DFT results

hydroxylated α-Al₂O₃(0001) slab carrying 15.3 bridging OH groups per square nanometer of surface, Co atom (in C5H5Co; bonded to 5 C, and to 3 O of the surface) of the adsorbed product of the step O-H* + CoCp2 → O-Co(C5H5)* + CpH, adsorbed at an areal density of 0.73/nm² by r2SCAN+rVV10 (remark: the program warned about the relaxation's electronic state; the product may have lower forms) => d_min(Co–C) 2.17 Å, largest bonded Co–C distance 2.32 Å, shortest Co–O_surf bond distance 1.90 Å, max. Co-O bond length (adsorbate-substrate) 2.22 Å, height relative to the topmost heavy atom of the surface before adsorption 1.5 Å